Computed values

With DFT (r2SCAN), we obtain for Sc₆GeSe₅ [C2/m] a density of 4.96 g/cm³, an energy above competing phases of 0 meV/atom, a cohesive energy of 5.11 eV/atom and a states at Fermi level of 0.51 per eV per atom.
With r²SCAN+rVV10, we obtain for KCaAs [P4/nmm] a density of 2.60 g/cm³, an energy above competing phases of -60 meV/atom and a cohesive energy of 3.10 eV/atom.
With r²SCAN+rVV10, we obtain for Y3Cu2Ga [Cmcm] a density of 5.82 g/cm³, an energy above competing phases of 40 meV/atom, a cohesive energy of 4.43 eV/atom and a states at Fermi level of 0.74 per eV per atom.
With DFT (r2SCAN), we obtain for hcp Dy [P63/mmc] a density of 8.36 g/cm³ and a states at Fermi level of 0.867 per eV per atom. Experiment gives it a density of 8.55 g/cm³ (hcp, 298 K).
Calculations on CoZrSi [Pnma] with DFT (r2SCAN) yield a density of 6.68 g/cm³, an energy above competing phases of -37 meV/atom, a cohesive energy of 5.84 eV/atom and a states at Fermi level of 0.45 per eV per atom.
Calculations on Al₇Hf [Fm-3m] with DFT (r2SCAN) yield a density of 4.60 g/cm³, an energy above competing phases of 72 meV/atom, a cohesive energy of 4.10 eV/atom and a states at Fermi level of 0.50 per eV per atom.
With DFT (r2SCAN), we obtain for layered perovskite MgK₂F₄ a density of 2.88 g/cm³, an energy above competing phases of -2 meV/atom and a cohesive energy of 4.39 eV/atom. Experiment gives it a density of 2.88 g/cm³ (pycnometry).
Calculations on Ag₇SeS₃ [Cm] with DFT (r2SCAN) yield a density of 6.79 g/cm³, an energy above competing phases of 41 meV/atom, a cohesive energy of 2.94 eV/atom and a states at Fermi level of 0.35 per eV per atom.
With r²SCAN+rVV10, we obtain for Li3PaS4 [P2/c] a density of 4.13 g/cm³, an energy above competing phases of -64 meV/atom and a cohesive energy of 4.67 eV/atom.
With DFT (r2SCAN), we obtain for PrSr₇Ba₂₄O₃₂ [R3m] a density of 5.81 g/cm³, an energy above competing phases of 41 meV/atom and a states at Fermi level of 0.10 per eV per atom.
Calculations on Ta₃YN₆ [P2₁/m] with r²SCAN+rVV10 yield a density of 10.54 g/cm³, an energy above competing phases of 49 meV/atom and a cohesive energy of 7.27 eV/atom.
With r²SCAN+rVV10, we obtain for Mg2TeSe [R3m] a density of 3.58 g/cm³, an energy above competing phases of 38 meV/atom and a cohesive energy of 3.42 eV/atom.